Calculated properties

## cubic Co3NiAl4 in Im-3m, No. 229
DFT (PBE) results
remark: doubtful: it includes the strain energy of another functional's geometry
formation energy referenced to the Pm-3m phases of NiAl and CoAl: 15.07 meV/atom